Calculated properties

compound  system  theory  remark  ¹⁷O quadrupole coupling constant (C_Q) [MHz]
In-Ga-Zn oxide (amorphous, 2:1:3 metal atomic ratio)  O atom (bonded to 3 In and 1 Ga; 2.89 Å from the defect) at interstitial H (charge -1; as H on metal; nearest metals Ga at 1.6 Å, In at 2.1 Å, In at 2.9 Å, Zn at 3.4 Å and Ga at 3.7 Å)  LAK on r²SCAN geometries  such values missed their lab check; a learned potential made the glass; usually not the lowest form at this charge; includes a lasting rearrangement of the glass  3.21